At the r²SCAN level, LiMg2Pd5B2 (P4/mbm, No. 127) shows a formation energy of -0.4 eV per atom.

At the GGA-PBE level, ZrAu2Zn (Fm-3m, No. 225) shows a magnetic moment per atom of 0.0 Bohr magnetons per atom.

At the HSE level, CsNaPdSb2 (Cmcm, No. 63) shows a calculated bandgap of 1.1 eV.

At the r²SCANh level, Li4Ni3FeO8 (P-1, No. 2) shows a calculated bandgap of 1.5 eV.

At the r²SCAN+D4 level, zinc-blende CdSe (F-43m) shows a formation energy of -0.7 eV per atom. In the lab, CdSe (α, P63mc) shows a formation enthalpy of -146.2 kJ/mol (298.15 K, vapour pressure).

At the r²SCAN level, LuCu3(BO3)2 (R-3, No. 148) shows a mass density of 6.07 g/cm^3, a formation energy ΔEcp relative to the most competing phases of 160 meV/atom and an E_coh of 5.76 eV per atom.

According to r²SCAN, LiMoBeB3 (Pmm2, No. 25) has a V/N of 9 Å³/atom.

According to HSE, Cd(NH3)2Br2 (Cmm2, No. 35) has a calculated lowest direct bandgap of 4.58 eV.

According to r²SCAN+rVV10, LuTe5 (P4/nmm, No. 129) has a formation energy of -0.6 eV per atom.

At the r²SCAN+rVV10 level, LiZr5Te4 (I-4, No. 82) shows a V/N of 23 Å³/atom.

According to r²SCAN, Cs2HgF4 (I4/mmm) (remark: without LO-TO splitting) has a highest phonon wavenumber at q = 0 (without LO–TO splitting) of 338 cm-1.

At the r²SCAN+rVV10 with independent particles and HSE06's gap, at 589 nm level, Rb6Zn2O5 (C2/m) shows an optical birefringence at λ = 589 nm (provided ħω is below the direct bandgap) of 0.106 and a n at 589 nm (for ħω < direct Eg) of 1.80.

According to r²SCAN+rVV10, NaSbSe2 (C2/c) has an electron band mass of 0.27 m₀.

According to r²SCAN, alpha-Na3PO4 (P-421c, No. 114) has an ion-clamped dielectric constant of 2.26, a frequency of the lowest-lying optical mode of -97 cm-1 and a highest Γ-point phonon frequency including LO–TO splitting of 1100 cm-1.

At the r²SCAN level, RhPt3Al3Si (R3) shows a magnetic moment per atom of 0.0 Bohr magnetons per atom.

At the r²SCAN+rVV10 level, TlC2O2 (P-1, No. 2) shows a formation energy of -0.7 eV per atom.

At the PBEsol, harmonic level, KNaSO4 (P3m1) shows a lowest Γ-point optical phonon frequency (PBEsol, negative if imaginary) of -111 cm-1, an ω_max(Γ) (PBEsol, no NAC) of 1186 cm-1, a lowest cell-doubling zone-boundary phonon frequency from PBEsol (imaginary frequencies given as negative) of -111 cm-1, a largest imaginary phonon frequency from PBEsol (shown as negative, 0 if none) of -111 cm-1 and a maximum lattice vibrational frequency at the PBEsol level of 1225 cm-1.

At the derived from harmonic phonons (r²SCAN+U, with PBEsol+U's Born charges) level, LiNiO2 (C2/m, No. 12) shows a harmonic volumetric heat capacity at 298 K (r2SCAN+U) of 3.71 MJ/(m³·K).

According to r²SCAN+rVV10, CsNaHfF6 (F-43m, No. 216) has a lowest optical phonon frequency at Γ of 87 cm-1 and a highest Γ-point phonon frequency including LO–TO splitting of 589 cm-1.

According to r²SCAN, KLiWO4 (P63) has a formation energy of -2.4 eV per atom.

According to GGA-PBEsol, BiSbO3 (P21/c, No. 14) has a calculated lowest direct bandgap of 2.17 eV.

According to r²SCAN, InHfF7 (Amm2, No. 38) has a static relative permittivity of 6.

At the HSE06+D3 level, CsPbIBr2 (Imma, No. 74) shows a V/N of 42 Å³/atom.

According to GGA-PBEsol, TaAs (I41md, No. 109) has a PBEsol (∂P/∂T)_V at 300 K of 3.41 MPa/K and an absolute value of the mean linear thermal expansion coefficient at 300 K (PBEsol) of 6.1 10⁻⁶/K.